{"formula": "a-InGaZnO (In:Ga:Zn = 2:1:1)", "case": "no defects", "xc": "HSE06 on r²SCAN geometries", "remark": "such values missed their lab check, which had only other elements; a learned potential made the glass", "average absolute indium-115 quadrupole coupling constant C_Q (mean of 7 quenched samples) [MHz]": 210, "mean absolute C_Q(¹¹⁵In), min. of 7 quenched samples [MHz]": 194, "average magnitude of the ¹¹⁵In quadrupole coupling constant C_Q, highest of 7 melt-quenched structures [MHz]": 220, "scatter (1σ) of the mean size of the quadrupole coupling C_Q of ¹¹⁵In (over 7 quenched samples) [MHz]": 9}
{"formula": "vacancy-compensated Mg-doped Pca2₁ ZrO2, Mg on 9.38% of cation sites and vacancies on 4.69% of O sites", "case": "zero external stress, random alloy modelled by one Zr29Mg3O61 SQS", "xc": "DFT-LDA", "remark": "not checked against measurements; a more distorted form of the stress-free polar phase is lower", "Hill average of the bulk modulus, K_H [GPa]": 186, "G_H [GPa]": 80}
{"formula": "CrB-type AlHf", "xc": "HSE06 hybrid DFT", "remark": "not checked against measurements", "ballistic-limit conductance per cross-sectional area, current crossing the (111) plane [×10¹⁵ S/m²]": 0.722, "ballistic conductance per area, mean over all planes [×10¹⁵ S/m²]": 0.586}
{"formula": "gallium mononitride", "case": "H-N pair (H_i–N_i), charge +1, C1 symmetry, local vibrational mode: the 7th highest of 7, in a phonon gap", "xc": "r2SCAN meta-GGA", "remark": "its lab check passed, but had no case like this", "harmonic frequency shift on replacing the defect's hydrogen with deuterium [cm-1]": -6.7, "harmonic isotopic frequency ratio ω_H/ω_D (D substituted for the H atom of the defect)": 1.017, "harmonic wavenumber shift Δν for ¹⁵N-for-¹⁴N substitution at the defect's nitrogen atom [cm-1]": -7.2}
{"formula": "a-InGaZnO (In:Ga:Zn = 1:2:1)", "case": "O atom (bonded to 1 In and 2 Ga; 3.19 Å from the defect) at an O vacancy holding two H (charge +2; as one H on metal and a hydroxyl; the missing O was bonded to 1 In, 2 Ga and 1 Zn; nearest metals Zn at 1.8 Å, In at 2.0 Å, Ga at 2.4 Å, Ga at 2.8 Å and Ga at 3.2 Å)", "xc": "HSE06 on r²SCAN geometries", "remark": "such values missed their lab check; a learned potential made the glass; includes a lasting rearrangement of the glass", "¹⁷O quadrupolar coupling constant C_Q [MHz]": 5.65}
{"formula": "thermal ALD of CoSi2 on Si-terminated CoSi2(111) from Co(iPr-amd)2, then Si2H6", "case": "doses: 10 Pa for 2 s then 100 Pa for 10 s, with 5 s purges, iPr-amd: N,N'-diisopropylacetamidinate", "xc": "a mean-field microkinetic model on rev-vdW-DF2 (worse than guessing on published processes)", "remark": "this model missed its lab check; growth from the precursor alone may be false; the precursor already loosens a ligand as it lands; the model has no sink for the precursor's carbon, so any that stays limits growth; saturation is unsure, as dense layers rebuild the surface; no growth of CoSi2, with solid C favoured; that may be false, as this functional puts deposition too far uphill; not yet steady", "net growth per cycle of cobalt at a deposition temperature of 200 °C [atoms/nm²]": 0.0085, "net growth per cycle of silicon at a deposition temperature of 200 °C [atoms/nm²]": 0.017}
{"formula": "clean (110) facet of Mo", "case": "reaction [C5H13O2Si]* + Mo(PhEt)2 → [C5H13O2Si]Mo(PhEt)* + PhEt (Mo(PhEt)2 = bis(ethylbenzene)molybdenum) at a full inhibitor layer of trimethoxy(propyl)silane (bound by Si(nPr)(OMe)3 → SiC5H13O2* + CH2O* + ½ H2; 2.0 per nm²), 1.54 nm² surface unit cell, gas-phase pressure of 10 Pa", "xc": "transition-state theory on rev-vdW-DF2//r²SCAN+rVV10", "remark": "not checked against measurements; from a constrained structure, not a true saddle; with estimated vibrations", "log10 of the rate constant from the adsorbed state in s⁻¹ at 250 °C": -2.3}
{"formula": "rearranged form of fluorinated rutile TiO2(110), with terminal F and bridging F, after replacing 0.9 O per nm² by 2 F each", "case": "removal of one surface atom as TiF4(g), 1.15 nm^2 surface supercell", "xc": "r²SCAN+rVV10", "remark": "not checked against measurements; an upper bound; sensitive to the slab's thickness", "minimum removal energy over the sites sampled, any ligands coming from the surface [eV]": 2.94}